Calculated properties

At the r2SCAN level, one S atom captured by the O monovacancy in tetragonal iridium oxide (IrO₂) (space group #136) (remark: not checked against measurements) shows a base-10 logarithm of the number of vacancies per host atom needed to bind half of the sulfur atoms at 100 °C of -74.4, a base-10 logarithm of the number of vacancies per host atom needed to bind half of the sulfur atoms at 400 °C of -41.3 and a base-10 logarithm of the number of vacancies per host atom needed to bind half of the sulfur atoms at 800 °C of -26.0.

According to r2SCAN, a Ga atom (bonded to 4 O; 3.91 Å from the defect) at interstitial H (charge -1; as H on metal; nearest metals Zn at 1.6 Å, Ga at 1.8 Å, Zn at 2.4 Å, Ga at 3.0 Å and Zn at 3.1 Å) in a-GaZnO (Ga:Zn = 1:1) (remark: not checked against measurements; a learned potential made the glass; usually not the lowest form at this charge; without the cell's charged background, about 0.2 eV higher per unit of positive charge; with the core hole its sign may differ) has an initial-state Ga 1s core-level shift (CLS) from the mean Ga binding energy in the defect-free film of -0.53 eV and an initial-state gallium 1s core-electron binding energy minus that of the same atom without the defect of -0.06 eV.

At the r²SCAN ΔSCF level, an O atom (neighbours Ga at 1.81 Å (which has 4 O), Ga at 1.91 Å (5 O), In at 2.18 Å (7 O); 3.74 Å from the defect) at an O vacancy holding one H (charge -1; as H on metal; the missing O was bonded to 1 In and 2 Ga; nearest metals In at 1.7 Å, Ga at 1.9 Å, Ga at 2.4 Å, In at 3.2 Å and Ga at 3.4 Å) in a-InGaO (In:Ga = 2:1) (remark: not checked against measurements; a learned potential made the glass; it may ionize in a larger cell; metals trap two of the electrons, and in HSE06 such forms are almost never as stable as charge +1; without the cell's charged background, about 0.2 eV higher per unit of positive charge) shows an O 1s chemical shift in binding energy, referenced to the average of all O sites in the defect-free film of 0.04 eV.

At the PBEsol on HSE06 geometries level, a pair made of zirconium incorporated on the hafnium sublattice and interstitial copper in m-HfO₂ (charge +2, spin 1/2, about C1 symmetry, nucleus: Hf with 7 O at 2.04 to 2.23 Å and 1 Cu at 2.55 Å, 2.55 Å from the atom with the most spin, the lower in isotropic coupling's size of 2 such) shows a spin-up minus spin-down electron count in the atom's Voronoi cell of -0.005 electrons.